Calculated properties

We ran r²SCAN on a V_Ga (q = 0) center in rhombohedral YPt4GaAl2 (space group R-3m) (supercell size: 32 atoms, reference: pure elements) and found that its ΔE_f is 1.17 eV.
When a V_Hf (q = 0) center in orthorhombic HfSnTe4 (space group Cmc2_1) (supercell size: 36 atoms, reference: pure elements) is calculated with optB88-vdW (remark: doubtful: it includes the strain energy of another functional's geometry), the ΔE_f is 3.52 eV.
When a S_i (q = 0) center in triclinic HgSnS (space group P-1) (supercell size: 36 atoms, reference: pure elements) is calculated with PET-OMAD-S (machine-learned potential), the ΔE_f is 0.08 eV.
When an O_i (q = 0) center in rhombohedral Ba8RhPt3 (space group R-3m) (supercell size: 24 atoms, reference: pure elements) is calculated with r²SCAN, the ΔE_f is -4.02 eV.
We ran GGA-PBEsol on a V_Fr (q = 0) center in cubic FrRbMnF6 (space group F-43m) (supercell size: 36 atoms, reference: pure elements) and found that its ΔE_f is 5.72 eV.
We ran r²SCAN+rVV10 on a H_i (q = 0) center in monoclinic Hf3GeO8 (space group P2/m) (supercell size: 24 atoms, reference: pure elements) (remark: doubtful: it includes the strain energy of another functional's geometry) and found that its ΔE_f is 1.52 eV.
When a neutral Ga vacancy (7-fold site) in Ba4Ga2O (space group P21/m) (28-atom cell, from the pure elements) is calculated with GGA-PBEsol, the ΔE_f is 1.21 eV.
We ran r²SCAN+rVV10+SOC on a neutral Y vacancy (next to 12 Pt and 4 Y) in CaY3Pt8 (space group P3m1) (36-atom cell, from the pure elements) (remark: doubtful: it includes the strain energy of another functional's geometry) and found that its ΔE_f is 2.80 eV.
We ran r²SCAN on a V_Cu (q = 0) center (site 2 of 3) in tetragonal Sr2Cu4GeP3 (space group P-4m2) (supercell size: 40 atoms, reference: pure elements) and found that its ΔE_f is 0.80 eV.
We ran GGA-PBEsol on a V_Ga (q = 0) center (11-fold site) in tetragonal YZnGa5 (space group P4/mmm) (supercell size: 28 atoms, reference: pure elements) and found that its ΔE_f is 0.53 eV.
When a neutral Y-on-Au antisite (site 2 of 3) in Y4Au3Zn (space group Pmm2) (32-atom cell, from the pure elements) is calculated with PET-OMat-S (machine-learned potential), the ΔE_f is 2.86 eV.
When a neutral Pd vacancy (site 2 of 5) in VPd12Ag3 (space group P4/mmm) (32-atom cell, from the pure elements) is calculated with r²SCAN+D3(BJ)-ATM, the ΔE_f is 1.20 eV.
When a V_As (q = 0) center in trigonal Hf6CuAs2 (space group P31m) (supercell size: 27 atoms, reference: pure elements) is calculated with MACE-MPA-0 (machine-learned potential), the ΔE_f is 4.02 eV.
We ran r²SCAN+rVV10 on a V_Ag (q = 0) center (9-fold site) in triclinic Ca3Ag4Al7 (space group P-1) (supercell size: 28 atoms, reference: pure elements) (remark: doubtful: it includes the strain energy of another functional's geometry) and found that its ΔE_f is 1.16 eV.
When a V_Te (q = 0) center (site 4 of 6) in monoclinic MgCd2Zn3Te6 (space group Pm) (supercell size: 24 atoms, reference: pure elements) is calculated with PET-MAD-S 1.6 (machine-learned potential), the ΔE_f is 2.94 eV.
When a neutral Sr vacancy in SrY2Te4 (space group P2/m) (28-atom cell, from the pure elements) is calculated with LDA (remark: doubtful: it includes the strain energy of another functional's geometry), the ΔE_f is 5.02 eV.